We ran r2SCAN+D3(BJ) on C9H9ClO3 [P21] (at p = 1.5 GPa) and found that its change in volume is -9.184 %.
We ran DFT (PBEsol) on rambergite (MnS) (at p = 4.5 GPa) (remark: not the ground state) and found that its change in volume is -9.197 %.
When Zr4S5Se2Te [P3m1] (at p = 6 GPa) is calculated with r2SCAN+D3(BJ), the change in volume is -11.46 %.
When SnVMoS6 [P3m1] (at p = 4 GPa) is calculated with rev-vdW-DF2, the change in volume is -7.644 %.
We ran r2SCAN+D3(BJ) on Bi3InS6 [R3m] (at 0.5 GPa) and found that its change in volume is -1.451 %.
When Ruddlesden–Popper Sr4Ti3O10 (at p = 3 GPa) is calculated with r2SCAN meta-GGA, the change in volume is -1.754 %.
When MgSn5O6 [P4mm] (at 3 GPa) is calculated with rev-vdW-DF2, the change in volume is -9.052 %.
When 1T-Nb2CS2 (at p = 1.5 GPa) is calculated with r2SCAN+D3(BJ), the change in volume is -2.021 %.
When Pb5Sn2Se2Te5 [R3m] (at p = 2 GPa) is calculated with r2SCAN meta-GGA, the change in volume is -3.952 %.
When Fe5B2Si [I4/mcm] (at p = 12 GPa) is calculated with DFT (PBEsol), the change in volume is -4.873 %.
When Sn7Si2C3 [P3m1] (at 2 GPa) is calculated with r2SCAN meta-GGA, the change in volume is -3.744 %.
We ran HSE06 hybrid DFT on Na3AlF6 [I4/mmm] (at p = 20 GPa) and found that its change in volume is -22.92 %.
When C26H10F4S4 [P21/c] (at p = 1 GPa) is calculated with r2SCAN+D3(BJ) (remark: doubtful: two programs disagree under rVV10), the change in volume is -5.955 %.
When Ge2Sn2TeSSe2 [Cm] (at p = 0.5 GPa) is calculated with r2SCAN+rVV10, the change in volume is -2.118 %.
We ran r2SCAN meta-GGA on Cr2Mn3Al [P4/mmm] (at p = 2.5 GPa) and found that its change in volume is -0.961 %.
We ran r2SCAN meta-GGA on Co3PtCu [R3m] (at p = 5 GPa) and found that its change in volume is -2.302 %.
We ran r2SCAN meta-GGA on Ta2WMoN4 [P3m1] (at p = 4 GPa) and found that its change in volume is -1.087 %.
When Ba3SiS4O [R3m] (at 2 GPa) is calculated with HSE06 hybrid DFT, the change in volume is -4.442 %.
When O [P42/mnm] (at 2 GPa) is calculated with HSE06+D3, the change in volume is -20.90 %.
We ran r2SCAN meta-GGA on MnNiZn6 [I4/mmm] (at p = 12 GPa) and found that its change in volume is -8.125 %.
When Sr2CaPBi [P4/mmm] (at p = 3 GPa) is calculated with HSE06 hybrid DFT, the change in volume is -7.139 %.
When Te2Se [R3m] (at 1 GPa) is calculated with HSE06+D3, the change in volume is -4.268 %.
When Fe2Ni3Ge [P-3m1] (at p = 4.5 GPa) is calculated with DFT (PBEsol), the change in volume is -2.284 %.
We ran r2SCAN meta-GGA on V3Mo2Cr4 [P-3m1] (at 5 GPa) and found that its change in volume is -1.885 %.